Simulation summary

CoCr$_2$TiO$_6$ (space group R3, #146) by r2SCAN+U shifted to the HSE06 gap → refractive index at 589 nm (E ⊥ c) 2.40, index of refraction for c-polarized light (589 nm) 2.35
CaSc$_2$S$_4$ (space group Cmcm, #63) by r2SCAN shifted to the HSE06 gap → index of refraction for a-polarized light (589 nm) 2.80, refractive index at 589 nm for light polarized along b 2.76, index of refraction for c-polarized light (589 nm) 2.74
CaCoGeO$_4$ (space group Pnma, #62) by r2SCAN+U shifted to the HSE06 gap → index of refraction for a-polarized light (589 nm) 1.79, refractive index at 589 nm for light polarized along b 1.82, index of refraction for c-polarized light (589 nm) 1.86
InSnF$_3$ (space group Cmc2$_1$, #36) by r2SCAN+rVV10 shifted to the HSE06 gap → index of refraction for a-polarized light (589 nm) 2.52, refractive index at 589 nm for light polarized along b 2.16, index of refraction for c-polarized light (589 nm) 2.27
AlMoO$_4$ (space group Cmmm, #65) by r2SCAN+U shifted to the HSE06 gap → index of refraction for a-polarized light (589 nm) 2.82, refractive index at 589 nm for light polarized along b 2.33, index of refraction for c-polarized light (589 nm) 2.60
Ti$_3$V$_2$W(PO$_4$)$_6$ (space group R3, #146) by r2SCAN+U shifted to the HSE06 gap → refractive index at 589 nm (E ⊥ c) 1.82, index of refraction for c-polarized light (589 nm) 1.10
K$_3$CuMg$_2$F$_9$ (space group C2/m, #12) by r2SCAN shifted to the HSE06 gap → index of refraction at 589 nm for light polarized 34° from the c-axis 1.41, refractive index at 589 nm for light polarized along b 1.41, refractive index at 589 nm for light polarized at 36° to a 1.43
RbBeUS$_4$ (space group P2$_1$/m, #11) by r2SCAN shifted to the HSE06 gap → refractive index at 589 nm nearly normal to the ab plane 2.62, refractive index at 589 nm for light polarized at 8° to a 2.93, RI at 589 nm (vibration direction 6° from b) 3.28
LaGaF6 (space group R-3m) by r2SCAN shifted to the HSE06 gap → refractive index at 589 nm (E ⊥ c) 1.54, index of refraction for c-polarized light (589 nm) 1.55
Sc$_5$Tc$_2$O$_{12}$ (space group C2/m, #12) by r2SCAN shifted to the HSE06 gap → refractive index at 589 nm for light polarized along b 2.40, index of refraction for c-polarized light (589 nm) 2.14, RI (589 nm, ⊥ bc plane) 2.53
BaInF6 (space group No. 13) by r2SCAN shifted to the HSE06 gap → index of refraction at 589 nm for light polarized 42° from the c-axis 1.52, refractive index at 589 nm for light polarized along b 1.55, refractive index at 589 nm for light polarized at 34° to a 1.92
ludwigite-type MgFe$_2$O$_2$(BO$_3$) by r2SCAN+U shifted to the HSE06 gap → index of refraction for a-polarized light (589 nm) 1.17, refractive index at 589 nm for light polarized along b 1.83, index of refraction for c-polarized light (589 nm) 2.10
ammonium polyphosphate form II (NH$_4$PO$_3$) by r2SCAN+rVV10 shifted to the HSE06 gap → index of refraction for a-polarized light (589 nm) 1.53, refractive index at 589 nm for light polarized along b 1.57, index of refraction for c-polarized light (589 nm) 1.55 [experimental value: NH4PO3 (monoclinic): refractive index = 1.49 (single crystal, at 589 nm, least principal value)]
Rb2KRuOF5 (space group I4mm) by r2SCAN shifted to the HSE06 gap → refractive index at 589 nm (E ⊥ c) 1.53, index of refraction for c-polarized light (589 nm) 1.69
LiAt·H$_2$O (space group Pmma, #51) by r2SCAN shifted to the HSE06 gap with spin–orbit coupling → index of refraction for a-polarized light (589 nm) 2.01, refractive index at 589 nm for light polarized along b 2.05, index of refraction for c-polarized light (589 nm) 2.11
Mn$_3$V(PO$_4$)$_4$ (space group Pm, #6) by r2SCAN+U shifted to the HSE06 gap → refractive index at 589 nm for light polarized along b 2.49, index of refraction at 589 nm for light polarized 23° from the c-axis 2.04, refractive index at 589 nm for light polarized at 23° to a 2.56
C14H15NO2 (space group P-1) by r2SCAN+rVV10 shifted to the HSE06 gap → refractive index at 589 nm nearly normal to the bc plane 1.58, RI at 589 nm (vibration direction 44° from b) 1.91, index of refraction at 589 nm for light polarized 20° from the c-axis 2.17
SrCaLaSbO$_6$ (space group Pc, #7) by r2SCAN shifted to the HSE06 gap → refractive index at 589 nm nearly normal to the ab plane 1.91, refractive index at 589 nm for light polarized along b 1.93, refractive index at 589 nm for light polarized at 8° to a 1.93
BaAgHgF6 (space group P1) by r2SCAN shifted to the HSE06 gap → RI at 589 nm (vibration direction 42° from b) 1.54, index of refraction at 589 nm for light polarized 16° from the c-axis 1.66, refractive index at 589 nm for light polarized at 47° to a 1.70
MnGeF$_4$ (space group Pmn2$_1$, #31) by r2SCAN+U shifted to the HSE06 gap → index of refraction for a-polarized light (589 nm) 1.64, refractive index at 589 nm for light polarized along b 1.60, index of refraction for c-polarized light (589 nm) 1.64
KPb$_2$TiBr$_8$ (space group P$\bar{1}$, #2) by r2SCAN+U+rVV10 shifted to the HSE06 gap → refractive index at 589 nm for light polarized at 32° to a 2.14, index of refraction at 589 nm for light polarized 19° from the c-axis 2.19, RI at 589 nm (vibration direction 42° from b) 2.23
Hf$_2$(CN$_2$)N$_2$ (space group P$\bar{3}$m1, #164) by r2SCAN shifted to the HSE06 gap → refractive index at 589 nm (E ⊥ c) 2.34, index of refraction for c-polarized light (589 nm) 2.72
Co$_2$CrO$_5$ (space group C2/c, #15) by r2SCAN+U shifted to the HSE06 gap → refractive index at 589 nm nearly normal to the bc plane 3.97, RI at 589 nm (vibration direction 23° from b) 2.69, index of refraction at 589 nm for light polarized 24° from the c-axis 3.10
Hg$_2$OsF$_8$ (space group P$\bar{1}$, #2) by r2SCAN shifted to the HSE06 gap → index of refraction at 589 nm for light polarized 28° from the c-axis 1.85, RI at 589 nm (vibration direction 46° from b) 1.80, refractive index at 589 nm nearly normal to the bc plane 1.97